Computed values

| Formula | Space group | System | Method | Remark | Result |
|---|---|---|---|---|---|
| yttrium tungsten nitride YWN₃ | C2/m | - | PBEsol | - | enthalpy of formation -1.1 eV per atom |
| In2Al5P3As4 | R3m | - | EV93 | - | reciprocal of the direction-averaged inverse hole effective mass 0.314 m_0 |
| SrCu2GeSe4 | P3221 | on the lattice of SrCu2GeS4 | HSE06 | - | calculated energy band gap 1.9 eV |
| Mg3ZnSTe3 | R3m | - | HSE06 | - | θD^el 225.2 K |
| La₄NbAs₂Te | P2/m | - | PET-MAD-S 1.6 (machine-learned potential) | without LO-TO splitting | ω_max(Γ) 164 cm⁻¹ |
| MnIrCoSn | F-43m | - | r2SCAN | - | V/N 15 Å^3/atom |
| In₂AlPAs₂ | Pm | +1% [001] uniaxial strain | PBEsol | - | V/N 26 Å^3/atom |
| cobalt nickel silicide CoNiSi₄ | Pmmn | +1.5% (100) biaxial strain | PBEsol | - | V/N 13 Å^3/atom |
| LiMgAsO₄ | I-4 | - | PBEsol | - | second-order elastic constant C33 61.04 GPa; second-order elastic constant C44 30.86 GPa; Poisson's ratio νH in the Hill approximation 0.329; vL (polycrystal) 5.124 km/s; isotropic aggregate VS 2.588 km/s; θD^el 365.8 K |
| cubic dimagnesium germanide | - | - | LDA | - | lowest zone-center optical phonon frequency (negative if imaginary) 222.4 cm⁻¹ |
| Fe-Ir compound FeIr₈ | I4/mmm | +3% (001) biaxial strain | r2SCAN | - | V/N 14 Å^3/atom |
| neptunium palladium silicide NpPd₂Si₂ | I4/mmm | +3.6% (110) biaxial strain | AM05 | not the ground state | total magnetic moment per atom 0.8 μ_B/atom |